r2SCAN gives SrTeO3 (strontium tellurite) (C2) an electron density-of-states effective mass of 7.0 m₀, a conduction band effective density of states Nc at room temperature of 4.6e+20 cm^-3, an energy separation to the next conduction band of 0.00 eV, a hole effective mass of 19 m₀, a DOS effective mass m*_DOS (holes) of 10 m₀ and an effective valence band density of states (300 K) of 8.1e+20 cm^-3.
r2SCAN+rVV10 predicts that AuSrTe3Y (P2_1/m) has an incompressibility of 40 GPa.
r2SCAN+rVV10 predicts that La2ScAs2 (P4/mbm) (remark: metallic, and in good metals electrons carry most of the heat) has a ratio of bulk modulus to shear modulus of 2.01, a vl of 4.47 km s⁻¹, a transverse elastic wave velocity vt of 2.45 km s⁻¹, an average sound velocity of 2.73 km s⁻¹, a Debye temperature of 275 K and a κL,min of 0.60 W/(m K).
r2SCAN predicts that marcasite-type RuAs2 (Pnnm) has a Ru-site Vzz of 15.1 ×10²¹ V/m², an EFG asymmetry parameter η at the Ru site of 0.80, an unsigned quadrupole coupling constant (QCC) of Ru of 168 MHz, a position of the highest-frequency peak in the ruthenium NQR spectrum of 45.8 MHz, an As-site Vzz of -18.3 ×10²¹ V/m² and an EFG asymmetry parameter η at the As site of 0.56.